Computed values

gas-phase dissociation RuEt⁻ → Ru⁻ + C2H5
functional: ωB97M-V//ωB97X-D3(BJ)
remark: not checked against measurements; spin-contaminated; an atom's spin-orbit lowering may be too small
dissociation energy at 0 K: 1.88 eV

Mo6SbS8 in R-3, r2SCAN structure
functional: r²SCAN + Boltzmann transport with a constant mean free path
remark: not checked against measurements
[ρ(B) − ρ(0)]/ρ(0) (orbital, B ⊥ J, mean of three axes, Bλ = 100 T nm): 1.8 %
[ρ(B) − ρ(0)]/ρ(0) (orbital, B ⊥ J, mean of three axes, Bλ = 1000 T nm): 44 %
three-axis-averaged longitudinal orbital magnetoresistance at Bλ = 100 T·nm: 0.97 %
three-axis-averaged longitudinal orbital magnetoresistance at Bλ = 1000 T·nm: 24 %

B-covered Cu(111) surface (atomic B adlayer), 0.9 nm² of surface per periodic cell
functional: RPBE//rev-vdW-DF2
remark: lies above a mixture of thinner and denser layers in rev-vdW-DF2
average formation energy per adsorbate at a coverage of 17.7 nm⁻², relative to gas-phase BH3 and H2: -0.50 eV
average formation energy per adsorbate at a coverage of 22.2 nm⁻², relative to gas-phase BH3 and H2: -0.53 eV

bare Ru(0001), reaction [C5H6O2]H* + Hf(OtBu)4 → [C5H6O2]Hf(OtBu)3* + tBuOH (Hf(OtBu)4 = tetrakis(tert-butoxo)hafnium) at a full inhibitor layer of acetylacetone (enol) (bound by Hacac → C5H7O2* + ½ H2; 2.5 per nm²), less one molecule per cell,, 1.57 nm² cell, gas at 10 Pa
functional: transition-state theory on r²SCAN+rVV10
remark: not checked against measurements; an unconfirmed saddle; with estimated vibrations
kB T² d ln k/dT for the reaction from the adsorbed state at 250 °C: 0.63 eV
log10 A (s⁻¹), reaction from the adsorbed state, 250 °C: 11.8
log10(k/s⁻¹) from the adsorbed state at 250 °C: 5.7
log10 of the reverse rate constant in s⁻¹ at 250 °C: 10.9
log10 of the reactive sticking probability at 250 °C: -3.8

gas-phase dissociative ionization e⁻ + MoCp(OMe) → Mo(OMe) + Cp⁺ + 2 e⁻
functional: ωB97M-V//ωB97X-D3(BJ)
remark: not checked against measurements
0 K thermochemical limit for the reaction: 12.53 eV

Y,Ce-codoped polar orthorhombic (Pca2_1) HfO2 with Y on 12.5% and Ce on 6.25% of the cation sites and compensating vacancies on 3.12% of the O sites, fully relaxed, single Hf26Y4Ce2O62 SQS
functional: PBEsol
remark: the polar phase is strongly distorted
mean static dielectric constant at fixed strain: 27.4
static k value along the long a-axis at fixed strain: 22.3
low-frequency dielectric constant along [010], clamped cell: 28.3
εc at fixed strain (static, polar axis): 31.5

gas-phase dissociative electron attachment e⁻ + PGMEA → CH3OCH2CHCH3⁻ (as loosely held pieces) + OAc, parent molecule: 1-methoxy-2-propyl acetate
functional: PBE0-D3(BJ)//ωB97X-D3(BJ)
remark: not checked against measurements
0 K thermochemical limit for the reaction: 2.63 eV

bare RuAl(110), C atom (in CH3; bonded to 3 H, and to 2 Ru of the surface) of reacted SiMe3F (split into C2H6FSi (on Ru) and CH3 (on Ru)), coverage 1.00 per nm²
functional: r²SCAN ΔSCF on r²SCAN+rVV10 geometries
remark: not checked against measurements; other products may be lower
core-level C 1s binding-energy shift (relative to C bonded to 3 H and Si in gaseous SiMe3F, after adding the adsorbate-free surface's work function): -1.54 eV
initial-state part of the C 1s shift (relative to C bonded to 3 H and Si in gaseous SiMe3F, after adding the adsorbate-free surface's work function): 1.83 eV
final-state (screening) part of the C 1s shift (relative to C bonded to 3 H and Si in gaseous SiMe3F, after adding the adsorbate-free surface's work function): -3.37 eV

gas-phase reaction TaF5 + SiH4 → TaHF4 + SiH3F
functional: ωB97M-V//PBE0-D3(BJ)
remark: not checked against measurements
reaction enthalpy at 298 K: 47.7 kJ mol⁻¹
reaction Gibbs free energy at 298 K and 1 bar: 41 kJ mol⁻¹
reaction Gibbs free energy at 500 K and 1 bar: 35 kJ mol⁻¹
reaction Gibbs free energy at 700 K and 1 bar: 31 kJ mol⁻¹

the aqueous cleavage of the Si-O bond of SiF3-OPO(OH)2 (a cluster model of phosphosilicate glass) by OH⁻, 3 further explicit waters, etchant at 1 mol/L, associative path
functional: ωB97M-V/C-PCM//B3LYP-D4
remark: this method missed its lab check
maximum Gibbs energy rise from the reactants or any minimum to a later transition state at 25 °C: 28.1 kJ mol⁻¹
decadic logarithm of the Eyring–Polanyi rate per bond in s⁻¹ at 25 °C with etchant at 1 mol dm⁻³: 7.9

ZrN (B1) Σ3(22-1)/(001)[1-10] ATGB
functional: r2SCAN
remark: not checked against measurements; a lower structure may exist
work of separation relative to the crystal's relaxed free surfaces: 2.40 J m-2

bare W(110), reaction [C4H9O3P]H* + HfCp2Me2 → [C4H9O3P]Hf(C5H5)2Me* + CH4 (HfCp2Me2 = bis(cyclopentadienyl)dimethylhafnium) at a full inhibitor layer of butylphosphonic acid (bound by BuPO3H2 → PC4H10O3* + ½ H2; 5.4 per nm²), less one molecule per cell,, 1.48 nm² cell
functional: rev-vdW-DF2//r²SCAN+rVV10
remark: not checked against measurements; its electronic state is in doubt; the reference layer relaxed to a lower form
activation barrier from the adsorbed state: 2.16 eV

reaction Co(CH2CHCH2)* → Co* + CH2CHCH2* on Co/Si-terminated CoSi(100) precovered with 8.5 SiCl per nm², 1.17 nm² of surface per periodic cell
functional: optB88-vdW//rev-vdW-DF2
remark: this method puts whole depositions too far uphill; the layer rearranges into a higher form than its reference, and a lower one may exist; the program warned about an electronic state; an adsorbed state may be short-lived; the search may have missed a lower arrangement of the layer
reaction energy at infinite separation of the adsorbed species: 0.18 eV

gas-phase reaction Ir(cod)Cp → IrCp + cod, cod: 1,5-cyclooctadiene
functional: CCSD(T)//PBE0-D3(BJ)
remark: not checked against measurements
reaction enthalpy at 298 K: 508.3 kJ mol⁻¹

gas-phase dissociative ionization e⁻ + SnCl3(OtBu) → SnCl3 + OtBu⁺ (rearranged) + 2 e⁻
functional: ωB97M-V//ωB97X-D3(BJ)
remark: not checked against measurements
0 K thermochemical limit for the reaction: 9.02 eV

the gas-phase reaction TiFCl3 → TiCl3 + F
functional: a collision-limit estimate on CCSD(T)//PBE0-D3(BJ)
remark: not checked against measurements
log10 of the upper-bound first-order rate constant (s⁻¹) in the high-pressure limit at 200 °C: -41.3
log10 of the upper-bound first-order rate constant (s⁻¹) in the high-pressure limit at 300 °C: -31.1
log10 of the upper-bound first-order rate constant (s⁻¹) in the high-pressure limit at 400 °C: -24.0

methylated amorphous SiO2 (a model of SiOCH), with 2.8 Si-CH3 and 1.4 OH per nm², dicarbonyl(cyclopentadienyl)cobalt adsorbed on a full inhibitor layer of bis(dimethylamino)dimethylsilane (bound by SiMe2(NMe2)2 + H* → SiC4H12N* + C2H7N; 0.7 per nm²), 1.45 nm² cell
functional: transition-state theory on r²SCAN+rVV10
remark: not checked against measurements; one patch of a glass that a learned potential made; the slab may have a lower form; with estimated vibrations
activation energy of non-dissociative desorption at 250 °C (Arrhenius): 0.45 eV
log10(A_des / s⁻¹) for molecular desorption at 250 °C: 17.2
log10 of the rate constant for non-dissociative desorption in s⁻¹ at 150 °C: 11.8
log10 of the rate constant for non-dissociative desorption in s⁻¹ at 250 °C: 12.8

O-loss channel forming W(O)H⁻ in DEA to gaseous WO2H
functional: PBE0-D3(BJ)//ωB97X-D3(BJ)
remark: not checked against measurements
0 K thermochemical limit for the reaction: 5.87 eV

clean (110) surface of molybdenum, N atom (bonded to 2 C and Zr) of intact adsorbed Zr(NMe2)4, surface coverage 0.89 nm⁻²
functional: r²SCAN on r²SCAN+rVV10 geometries
ground-state Bader charge of N: -1.29 e

loss of one Cl atom from adsorbed Al(C2H5)3Cl to the Al/Co-terminated CoAl(110) surface, leaving Al(C2H5)3* and Cl*
functional: harmonic transition-state theory on optB88-vdW//rev-vdW-DF2
remark: the same calculation in rev-vdW-DF2 missed its lab check on barriers
log10 of the forward rate coefficient in s⁻¹ at 200 °C: 11.6
log10 of the forward rate coefficient in s⁻¹ at 300 °C: 11.7
log10 of the forward rate coefficient in s⁻¹ at 400 °C: 11.9
log10 of the reverse rate constant in s⁻¹ at 300 °C, per site at unit coverages: 5.6

fluorinated β-phase Ga2O3(010) with 11.6 F per square nanometre, reaction Ga(CO)2* + 3 F* → Ga vacancy + GaF3(CO)2(g) at a top Ga atom (originally bonded to 3 F and 2 O), simulation cell with a 1.37 nm² cross-section parallel to the surface
functional: rev-vdW-DF2//r²SCAN+rVV10
remark: not checked against measurements; a state may be metastable; the surface is metastable, as it has a lower form
energy to desorb the etch product: 3.57 eV

polar orthorhombic (Pca21) ZrO2 with Er on 6.25% of the cation sites and compensating vacancies on 1.56% of the O sites, stress-free, one quasi-random Zr30Er2O63 cell, lowest unconstrained path found for polarization reversal in 32 formula units
functional: HSE06 on r²SCAN+rVV10 geometries
remark: not checked against measurements
activation barrier for ferroelectric switching: 27.5 meV per formula unit

reaction RhH(PF3)4(g) + SiH4(g) → RhSi(s) + 4 PF3(g) + 5/2 H2(g)
functional: rev-vdW-DF2
remark: this method missed its lab check, putting depositions too far uphill
ΔEel for the reaction: 0.09 eV
ΔG at 200 °C with each gas at 1 bar: -3.23 eV
ΔG at 300 °C with each gas at 1 bar: -3.85 eV
ΔG at 400 °C with each gas at 1 bar: -4.47 eV

Sc-doped rocksalt AlN with 25% of the cation sites substituted, fully relaxed, single Al36Sc12N48 SQS
functional: r2SCAN
unit-cell edge length a: 4.175 Å

clean NiAl(110), intact adsorbed HCHO, surface coverage 1.08 nm⁻²
functional: r²SCAN on r²SCAN+rVV10 geometries
surface work function in the presence of the adsorbate: 4.57 eV

reaction Nb(CH3O)5(g) + 2 SiH3N(CH3)2(g) → NbSi2(s) + 2 CH3NCH2(g) + 5 CO(g) + 23/2 H2(g)
functional: CCSD(T) with measured sublimation enthalpies and rev-vdW-DF2's formation energy of the solid
298 K reaction enthalpy: 8.10 eV

reaction of MoO2Cl2 with H2O2 to form MoO2(OOH)Cl and HCl in the gas phase
functional: ωB97X-D3(BJ)
activation entropy at 298 K and 1 bar relative to the separated reactants on the singlet surface: -170.9 J/(mol K)
ΔE_ZPE (singlet TS minus separated reactants): -6.8 kJ mol⁻¹

aqueous cleavage of the Ge-Ge bond of GeH3-GeH3 (a cluster model of germanium) by F⁻, 3 extra explicit H2O, [etchant] = 1 M, direct route, no adduct
functional: ωB97M-V/C-PCM//B3LYP-D4
remark: this method missed its lab check; no saddle was found, so a constrained structure stands in for it
free energy of TS1 (forming Ge-F, breaking Ge-Ge) relative to isolated reactants at 25 °C: 129.5 kJ mol⁻¹
relative free energy of TS2 at 25 °C (Ge-O bond formation, separated reactants taken as zero): 134.4 kJ mol⁻¹

gas-phase dissociative ionization e⁻ + Ir(hfac)(cod) → Ir(hfac)⁺ + cod + 2 e⁻, cod: 1,5-cyclooctadiene, hfac: hexafluoroacetylacetonato
functional: ωB97M-V//ωB97X-D3(BJ)
remark: not checked against measurements
0 K thermochemical limit for the reaction: 12.90 eV

bare C54-TiSi2(001), Ga atom (in C2H6Ga; bonded to 2 C, and to 2 Si and 2 Ti of the surface) of reacted GaMe3 (split into C2H6Ga (on Si and Ti) and CH3 (on Si and Ti)), coverage 0.64 per nm²
functional: PBEsol ΔSCF on r²SCAN+rVV10 geometries
remark: not checked against measurements; the thin slab distorts; the surface is metastable, as it has a lower form; other products may be lower
core-level Ga 2p3/2 binding-energy shift (relative to Ga bonded to 3 C in gaseous GaMe3, after adding the adsorbate-free surface's work function): -2.59 eV

Si-N bond breaking by acid hydrolysis (H3O⁺ in water, Si3N4 cluster model Si(NHSiH3)(OH)2-NHSiH3), 3 extra explicit H2O, [etchant] = 1 M, associative alternative to the lowest pathway found
functional: ωB97M-V/SMD//B3LYP-D4
remark: this method missed its lab check; ωB97M-V's Si-N barriers are far below those from measured etch rates
maximum Gibbs energy rise from the reactants or any minimum to a later transition state at 25 °C: 47.9 kJ mol⁻¹

1T-HfS2 in P-3m1, #164, substitutional Si impurity at the Hf site (SiHf), Δμi = 0 for all elements, relative to the elemental phases
functional: rev-vdW-DF2 with HSE06 band edges
remark: not checked against measurements
defect formation energy at mid-gap: 3.93 eV
favoured charge state with the Fermi energy at the middle of the band gap: 0.00 e